formula & space group & case & method & remark & result & experiment \\
\hline
ordered Sb$_{2}$S$_{1.5}$Se$_{1.5}$ & Pm & - & PBE+D3(BJ) & - & cell volume per atom 24.9 Å3/atom & - \\
Ru3O4 & Fd-3m & - & rSCAN & - & magnetization M 0.00 μB/atom & - \\
ordered RuGe$_{0.25}$Si$_{0.75}$ & R3 & - & optB88-vdW & - & formation energy per atom -0.41 eV atom⁻¹ & - \\
FeCoS$_{2}$ & R-3m & - & GGA-PBEsol & - & magnetization M 0.78 μB/atom & - \\
ordered Ge$_{0.125}$Si$_{0.875}$C & R3m & - & GGA-PBE & - & cell volume per atom 10.7 Å3/atom & - \\
HfTi5N6 & P2/m & -3.6% biaxial strain in the (001) plane, other dimensions held & GFN1-xTB (tight binding) & - & strain energy per atom 41.88 meV/atom; average in-plane stress (tensile positive) -23.14 GPa & - \\
HfPtTe$_{4}$ & P2/m & - & rVV10 & - & N(E) within ~0.2 eV of E$_{F}$ 0.397 states/eV per atom & - \\
Co$_{2}$PtNi & R3m & - & GGA-PBEsol & - & magnetization M 1.06 μB/atom & - \\
Hf$_{2}$CN & R-3m & +1% biaxial strain in the (0001) plane & GGA-PBEsol & doubtful & strain energy per atom 4.097 meV/atom & - \\
MgSiN$_{2}$ & P-6m2 & - & PBE+D3(BJ) & - & formation energy per atom 0.42 eV atom⁻¹ & - \\
Hf3Nb2O10 & I4/mmm & -2.4% biaxial strain in the (001) plane & r2SCAN+rVV10 & doubtful: the average over energy may be far from the value at the Fermi level itself, and can even change the other way & N(E) within ~0.4 eV of E$_{F}$ 0.536 states/eV per atom & - \\
VC & Fm-3m & on the lattice of TaC & GGA-PBE & - & single-crystal elastic constant C44 135.4 GPa; maximum local spin moment 0.000 Bohr magnetons; Poisson's ratio (Voigt–Reuss–Hill average) 0.137; isotropic aggregate V$_{P}$ 7.166 km s⁻¹; transverse wave speed c$_{T}$ in a polycrystalline solid 4.648 km s⁻¹; Debye temperature (elastic) 678.1 K & unstrained VC (Fm-3m): Poisson's ratio 0.22 (298 K) \\